First-principles data

Crystal	Symmetry	Method	Mean free path of electrons at 300 K [nm]
GaV8C4	P6_3/mmc	phonons alone in PBEsol, at 300 K	9.4